Simulation summary

At the r2SCAN+rVV10 with HSE06 band edges level, Ta(110)/BaNiO3(11-20) (remark: this method failed a lab check: a barrier's change between two metals on one substrate) shows a Schottky barrier to the conduction band of 0.39 eV and a Schottky barrier to the valence band of 2.80 eV.
At the r2SCAN+rVV10 with HSE06 band edges level, Zr2InN(0001)/Bi2TeO5(100) (remark: this method failed a lab check: a barrier's change between two metals on one substrate) shows a Schottky barrier to the conduction band of 1.68 eV and a Schottky barrier to the valence band of 1.40 eV.